Computed values

Rh2CoTe4 [Fd-3m, No. 227] | r2SCAN | mean atomic volume 23.8 A^3/atom